DFT results

RPBE//r2SCAN+rVV10 predicts that the reaction HCl(g) → Cl(surface) + 1/2 H2(g) on Cl-adsorbed Ag(111) (θ = 6.9 Cl/nm², initially adsorbate-free surface) (A = 0.86 nm² per surface cell) (remark: r2SCAN+rVV10 missed its lab check) has a ΔEr averaged over coverage from 0 to this value of -0.12 eV.